| Compound | Symmetry | System | Theory | Remark | Result |
|---|---|---|---|---|---|
| Hf2N2IBr | - | sheet, two layers, turned 180°, I over Hf | PBE+D3(BJ) | - | lattice constant a 3.639 Å; mean distance to the nearest neighbour 2.415 Å; height between the outermost atoms 16.82 Å; spacing of the two layers' centres 10.09 Å |
| PdPtSi2 | Pmn2_1 | 2 + 2 superlattice | rSCAN | doubtful: it includes the strain energy of another functional's geometry | formation energy -0.59 eV/atom |
| TaTiNb2Re4 | P2/m | 1 + 1 superlattice | LAK | - | density of states within about 0.4 eV of the Fermi level 0.479 states/eV per atom |
| NbS2 | - | sheet | MACE-MPA-0 (machine-learned potential) | doubtful: it includes the strain energy of another functional's geometry | formation energy -1.02 eV/atom |
| SnGe3 | Pmn21 | - | PBE | - | volume 26.8 Å³/atom |
| TiZrSi | Cmcm | - | PBEsol | - | volume 17.3 Å³/atom |
| Cd2Hg2SeSTe2 | Pmm2 | 2 + 2 superlattice | PET-OMat-S (machine-learned potential) | - | formation energy -0.33 eV/atom |
| PtPdSe4 | P2/m | - | PBE+D3(BJ) | - | formation energy -0.34 eV/atom |
| NaLiSb2Se4 | Pmm2 | 1 + 1 superlattice | HSE06@PBE | doubtful: differences from other cells or methods may come from unequal k-meshes, smearings or other settings | computed band gap 0.49 eV |
| Co2Zn2O2TeSe | P3m1 | 1 + 1 superlattice | PBEsol | - | net magnetic moment 0.66 μB/atom |
| tungsten(IV) selenide | - | 2D sheet | HSE06 | doubtful: the step to a band edge, which was taken from another method's bands, may not hold here | electron affinity 3.28 eV |
| PdPtAu2 | P-6m2 | 4 + 4 superlattice | PET-OMat-S (machine-learned potential) | - | volume 16.7 Å³/atom |
| SiSe2 | Ibam | - | r²SCAN | - | mean electron effective mass 0.56 m_e |
| InScGaAlO6 | R3 | 1 + 1 superlattice | PBEsol | - | formation energy -2.51 eV/atom |
| TiSeTe | - | 2D sheet, two layers, parallel, Se over Ti | PBE+D3(BJ) | - | lattice constant a 3.570 Å; mean distance to the nearest neighbour 2.609 Å; height between the outermost atoms 9.818 Å; spacing of the two layers' centres 6.495 Å |
| Ni2InSb | Pmn2_1 | - | LDA | doubtful: it relaxed to a cell whose proportions differ from the given one's by over 8% | density of states within about 0.4 eV of the Fermi level 0.372 states/eV per atom |
| NbSeTe | - | 2D sheet, two layers, turned 180°, Se over a hollow | PBE+D3(BJ) | doubtful | work function 5.00 eV |
| Fe2CoNi | P4/mmm | - | PBE | - | volume 11.3 Å³/atom |
| tantalum disulphide | - | 2D sheet | optB88-vdW | - | density of states within about 0.2 eV of the Fermi level 0.801 states/eV per atom |
| InGaTe2 | - | 2D sheet, two layers, turned 180°, Te over Te | r²SCAN+D4 | doubtful | electron affinity 3.81 eV |
| RbLaZr2O6 | Amm2 | - | PBE | - | hole mass (harmonic mean over directions) 1.450 m_e |
| zirconium disulphide | - | 2D sheet, two layers, turned 180°, S over S | PBE+D3(BJ) | - | ionization energy 6.39 eV |
| Mg2Zn2S2SeTe | Pm | 1 + 1 superlattice | PBE | - | hole mass (harmonic mean over directions) 0.468 m_e |
| Nb2PSbS2 | Cm | - | PBE | - | density 5.732 g/cm³; mean distance to the nearest neighbour 2.512 Å; lattice constant a 8.843 Å; lattice constant b 3.318 Å; lattice constant c 8.020 Å; β of the conventional cell 97.47 ° |